DFT results

Cu2SiSe3 (Cc, monoclinic), point defect H(i)
functional: r2SCAN with HSE06 band edges
ε(+1/-1) − Ev: 0.43 eV
Ec − ε(+1/-1): 0.96 eV

SrZnO2 (Pnma, orthorhombic), point defect H(i)
functional: r2SCAN with HSE06 band edges
ε(+1/-1) − Ev: 3.34 eV
Ec − ε(+1/-1): 0.50 eV

CaP2O6 (Cc, monoclinic), point defect Ca(i)
functional: HSE
remark: further charges may be stable
ε(+2/0) − Ev: 4.59 eV
Ec − ε(+2/0): 3.10 eV

BiInTeS2 (P21/m), S vacancy, site 2e at 0.9 0.25 0.57
functional: HSE
remark: further charges may be stable
ε(+2/0) − Ev: 1.22 eV
Ec − ε(+2/0): 0.39 eV

monoclinic HfO2, Mg(Hf)-Al(Hf)
functional: r²SCAN
remark: the host may rearrange around Al_Hf–Mg_Hf(0); the host may rearrange around Al_Hf–Mg_Hf(-1)
ε(0/-1) − Ev: 0.19 eV

Hg2GeO4 (Fddd, orthorhombic), point defect Hg(i)
functional: HSE
remark: further charges may be stable
ε(+2/0) − Ev: 2.03 eV
Ec − ε(+2/0): 0.26 eV

BaLu2O4 (Pnma, orthorhombic), point defect Ce(Lu), Wyck. 4c, x/a = 0.07, y/b = 0.25, z/c = 0.39
functional: HSE
remark: further charges may be stable
ε(+1/0) − Ev: 2.80 eV
Ec − ε(+1/0): 1.92 eV

Ca3InP3 (Pnma), In on P's site, site 4c at 0.05 0.25 0.37
functional: r2SCAN with HSE06 band edges
ε(-1/-2) − Ev: 1.46 eV
Ec − ε(-1/-2): 0.22 eV

Sr2TaN3 (C2/c, monoclinic), point defect Vac(N), 8f site at (0.17, 0.34, 0.37)
functional: DD-RSH-CAM
remark: further charges may be stable
ε(0/-1) − Ev: 3.53 eV
Ec − ε(0/-1): 0.47 eV

Cu2HfSe3 (C2/m), Br on Se's site, site 4i at 0.42 0 0.65
functional: HSE
ε(+1/0) − Ev: 1.21 eV
Ec − ε(+1/0): 0.06 eV

Cd2ZnTe2Se (Cmc2_1, orthorhombic), point defect N(Se)
functional: HSE
ε(0/-1) − Ev: 0.06 eV
Ec − ε(0/-1): 1.69 eV

rock-salt MgS (Fm-3m), S vacancy
functional: DD-RSH-CAM
remark: further charges may be stable
ε(+2/+1) − Ev: 2.50 eV
Ec − ε(+2/+1): 1.96 eV
ε(+1/0) − Ev: 2.95 eV
Ec − ε(+1/0): 1.50 eV

YSc3O6 (Ia-3), interstitial H
functional: DD-RSH-CAM
ε(+1/-1) − Ev: 4.56 eV
Ec − ε(+1/-1): 2.51 eV

stibioclaudetite (SbAsO3) (P21/c), F on O's site, site 4e at 0.02 0.59 0.67
functional: HSE
ε(+1/-1) − Ev: 2.89 eV
Ec − ε(+1/-1): 1.61 eV

monoclinic ZrO2, Vac(O)-N(O)
functional: r²SCAN
remark: the host may rearrange around N_O–v_O(+7); N_O–v_O(+7) may not be converged; N_O–v_O(+6) may not be converged
ε(+7/+6) − Ev: -0.12 eV

α-TeO2 (P41212), O vacancy
functional: r2SCAN with HSE06 band edges
remark: further charges may be stable
ε(+2/0) − Ev: 1.87 eV
Ec − ε(+2/0): 2.29 eV

K2CdO2 (Pbcn, orthorhombic), point defect Cd(K)
functional: r2SCAN with HSE06 band edges
remark: further charges may be stable
ε(+1/-1) − Ev: 2.58 eV
Ec − ε(+1/-1): 0.15 eV

bodieite (Bi2(SO4)(TeO3)2), point defect H(i)
functional: HSE
ε(+1/-1) − Ev: 3.37 eV
Ec − ε(+1/-1): 1.57 eV

MgTa2Ir3Sb3 (Cc), Ir vacancy, site 4a at 0.36 0.41 0.11
functional: r2SCAN with HSE06 band edges
ε(+1/0) − Ev: 1.30 eV
Ec − ε(+1/0): 0.22 eV

sulvanite Cu3VS4, point defect Va(S)
functional: r2SCAN with HSE06 band edges
remark: further charges may be stable
ε(+1/0) − Ev: 0.92 eV
Ec − ε(+1/0): 1.11 eV

YOF (Pnma), S on F's site
functional: r2SCAN with HSE06 band edges
remark: further charges may be stable
ε(+3/+1) − Ev: 1.35 eV
Ec − ε(+3/+1): 5.31 eV
ε(+1/-1) − Ev: 2.19 eV
Ec − ε(+1/-1): 4.47 eV

alpha-quartz SiO2, Mg(Si)-C(Si)
functional: PBE0
remark: the host may rearrange around C_Si–Mg_Si(+1); C_Si–Mg_Si can rearrange into a lower defect
ε(+1/0) − Ev: 1.62 eV

Au3SnP7 (P2_1/m, monoclinic), point defect C(P), Wyckoff 4f, x = 0.17, y = 0.08, z = 0.83
functional: r2SCAN with HSE06 band edges
ε(0/-1) − Ev: 0.02 eV
Ec − ε(0/-1): 0.46 eV

BaMg2P2 (P-3m1), Al on Mg's site
functional: HSE
ε(+1/0) − Ev: 1.76 eV
Ec − ε(+1/0): 0.03 eV